Simulation summary

Crystal  Symmetry  Method  Result  experiment
NaLiZnO2  C2/m  r2SCAN meta-GGA  electron density-of-states effective mass 0.40 m_0; lightest principal electron mass 0.35 m_0; heaviest principal electron mass 0.46 m_0; energy of the next band above the CBM at the same k-point, relative to the CBM 3.72 eV; DOS effective mass md* for holes 5.24 m_0; mh* along the lightest direction 0.70 m_0  -
1T-SnSe2  P-3m1  r2SCAN+rVV10  electron density-of-states effective mass 1.26 m_0; lightest principal electron mass 0.31 m_0; heaviest principal electron mass 0.49 m_0; energy of the next band above the CBM at the same k-point, relative to the CBM 3.75 eV; DOS effective mass md* for holes 4.92 m_0; mh* along the lightest direction 0.65 m_0  electron mass 0.4 m_e (single crystal, effective mass, n-type, uncertainty 0.2)
TlSr2SbO6  R-3  r2SCAN meta-GGA  electron density-of-states effective mass 0.42 m_0; lightest principal electron mass 0.38 m_0; heaviest principal electron mass 0.45 m_0; energy of the next band above the CBM at the same k-point, relative to the CBM 4.36 eV; DOS effective mass md* for holes 5.21 m_0; mh* along the lightest direction 2.23 m_0  -
thortveitite-type Sc2Ge2O7  C2/m  r2SCAN meta-GGA  electron density-of-states effective mass 2.78 m_0; lightest principal electron mass 1.73 m_0; heaviest principal electron mass 3.45 m_0; energy of the next band above the CBM at the same k-point, relative to the CBM 0.53 eV; DOS effective mass md* for holes 11.81 m_0; mh* along the lightest direction 4.13 m_0  -
KCrTe2  R-3m  r2SCAN meta-GGA  electron density-of-states effective mass 0.88 m_0; lightest principal electron mass 0.35 m_0; heaviest principal electron mass 0.67 m_0; energy of the next band above the CBM at the same k-point, relative to the CBM 1.05 eV; DOS effective mass md* for holes 0.96 m_0; mh* along the lightest direction 0.50 m_0  -
CsCrI3  C2/c  r2SCAN+rVV10  electron density-of-states effective mass 6.68 m_0; lightest principal electron mass 1.48 m_0; energy of the next band above the CBM at the same k-point, relative to the CBM 2.10 eV; DOS effective mass md* for holes 4.24 m_0; mh* along the lightest direction 2.39 m_0; hole effective mass in the heaviest direction 10.75 m_0  -
NaCu3O2  Ibam  r2SCAN meta-GGA  electron density-of-states effective mass 1.888 m_0; lightest principal electron mass 0.882 m_0; heaviest principal electron mass 1.927 m_0; energy of the next band above the CBM at the same k-point, relative to the CBM 0.50 eV; DOS effective mass md* for holes 2.667 m_0; mh* along the lightest direction 0.845 m_0  -
CaCdZnP2  P21/m  r2SCAN meta-GGA  electron density-of-states effective mass 0.47 m_0; lightest principal electron mass 0.14 m_0; heaviest principal electron mass 1.70 m_0; energy of the next band above the CBM at the same k-point, relative to the CBM 0.59 eV; DOS effective mass md* for holes 0.53 m_0; mh* along the lightest direction 0.28 m_0  -
stibnite Sb2S3  Pnma  r2SCAN+D4  electron density-of-states effective mass 1.61 m_0; minimum CB to CB+1 separation ΔE_min around the CBM 0.00 eV; lightest principal electron mass 0.18 m_0; heaviest principal electron mass 7.36 m_0; energy of the next band above the CBM at the same k-point, relative to the CBM 0.00 eV; DOS effective mass md* for holes 1.24 m_0  -
ZnTiN2  I-42d  r2SCAN meta-GGA  electron density-of-states effective mass 0.74 m_0; lightest principal electron mass 0.71 m_0; heaviest principal electron mass 0.86 m_0; energy of the next band above the CBM at the same k-point, relative to the CBM 1.47 eV; DOS effective mass md* for holes 2.74 m_0; mh* along the lightest direction 1.00 m_0  -
Cs2Sn2O3  Pnma  r2SCAN+rVV10  electron density-of-states effective mass 5.67 m_0; lightest principal electron mass 1.02 m_0; heaviest principal electron mass 3.18 m_0; energy of the next band above the CBM at the same k-point, relative to the CBM 0.13 eV; DOS effective mass md* for holes 6.89 m_0; mh* along the lightest direction 2.53 m_0  -
TlCuHfSe3  Cmcm  r2SCAN meta-GGA  electron density-of-states effective mass 1.21 m_0; lightest principal electron mass 0.24 m_0; heaviest principal electron mass 4.35 m_0; energy of the next band above the CBM at the same k-point, relative to the CBM 0.14 eV; DOS effective mass md* for holes 1.30 m_0; mh* along the lightest direction 0.24 m_0  -
ZnCl2  R-3m  r2SCAN+rVV10  electron density-of-states effective mass 1.357 m_0; lightest principal electron mass 0.527 m_0; heaviest principal electron mass 0.749 m_0; energy of the next band above the CBM at the same k-point, relative to the CBM 2.69 eV; DOS effective mass md* for holes 14.72 m_0; mh* along the lightest direction 1.917 m_0  -
KAg3Se2  C2/m  r2SCAN+rVV10  electron density-of-states effective mass 0.15 m_0; lightest principal electron mass 0.13 m_0; heaviest principal electron mass 0.21 m_0; energy of the next band above the CBM at the same k-point, relative to the CBM 1.36 eV; DOS effective mass md* for holes 2.03 m_0; mh* along the lightest direction 0.29 m_0  -
ScTeI  P21/m  r2SCAN+D4  electron density-of-states effective mass 2.79 m_0; minimum CB to CB+1 separation ΔE_min around the CBM 0.00 eV; lightest principal electron mass 0.88 m_0; heaviest principal electron mass 5.95 m_0; energy of the next band above the CBM at the same k-point, relative to the CBM 0.06 eV; DOS effective mass md* for holes 1.21 m_0  -
PtGeTe  Pca21  r2SCAN+D4  electron density-of-states effective mass 0.78 m_0; minimum CB to CB+1 separation ΔE_min around the CBM 0.18 eV; lightest principal electron mass 0.38 m_0; heaviest principal electron mass 0.78 m_0; energy of the next band above the CBM at the same k-point, relative to the CBM 0.44 eV; DOS effective mass md* for holes 0.70 m_0  -
NaScO2  I41/amd  r2SCAN meta-GGA  electron density-of-states effective mass 0.93 m_0; lightest principal electron mass 0.62 m_0; heaviest principal electron mass 2.26 m_0; energy of the next band above the CBM at the same k-point, relative to the CBM 1.45 eV; DOS effective mass md* for holes 3.73 m_0; mh* along the lightest direction 1.59 m_0  -
MnMoN2  R3m  r2SCAN meta-GGA  electron density-of-states effective mass 4.23 m_0; lightest principal electron mass 0.76 m_0; heaviest principal electron mass 2.12 m_0; energy of the next band above the CBM at the same k-point, relative to the CBM 0.58 eV; DOS effective mass md* for holes 1.86 m_0; mh* along the lightest direction 0.92 m_0  -
PbBr2  Fm-3m  r2SCAN meta-GGA  electron density-of-states effective mass 1.56 m_0; lightest principal electron mass 0.41 m_0; heaviest principal electron mass 0.41 m_0; energy of the next band above the CBM at the same k-point, relative to the CBM 1.55 eV; DOS effective mass md* for holes 5.29 m_0; mh* along the lightest direction 1.14 m_0  -
MgAsSe2I  C2/m  r2SCAN+rVV10  electron density-of-states effective mass 0.819 m_0; lightest principal electron mass 0.15 m_0; heaviest principal electron mass 2.012 m_0; energy of the next band above the CBM at the same k-point, relative to the CBM 1.07 eV; DOS effective mass md* for holes 1.748 m_0; mh* along the lightest direction 0.388 m_0  -
InSiHS  P21/m  r2SCAN+rVV10  electron density-of-states effective mass 0.38 m_0; lightest principal electron mass 0.27 m_0; heaviest principal electron mass 1.07 m_0; energy of the next band above the CBM at the same k-point, relative to the CBM 0.12 eV; DOS effective mass md* for holes 0.93 m_0; mh* along the lightest direction 0.28 m_0  -
Hg3Se2Cl2  I213  r2SCAN+rVV10  electron density-of-states effective mass 0.31 m_0; lightest principal electron mass 0.32 m_0; heaviest principal electron mass 0.32 m_0; energy of the next band above the CBM at the same k-point, relative to the CBM 0.70 eV; DOS effective mass md* for holes 8.47 m_0; mh* along the lightest direction 2.02 m_0  -
CrSeBr  Pmmn  r2SCAN+rVV10  electron density-of-states effective mass 2.12 m_0; lightest principal electron mass 0.22 m_0; heaviest principal electron mass 11.59 m_0; energy of the next band above the CBM at the same k-point, relative to the CBM 0.21 eV; DOS effective mass md* for holes 0.73 m_0; mh* along the lightest direction 0.08 m_0  -
CuHS  P-3m1  r2SCAN+D4  electron density-of-states effective mass 0.26 m_0; minimum CB to CB+1 separation ΔE_min around the CBM 1.74 eV; lightest principal electron mass 0.20 m_0; heaviest principal electron mass 0.64 m_0; energy of the next band above the CBM at the same k-point, relative to the CBM 1.75 eV; DOS effective mass md* for holes 1.56 m_0  -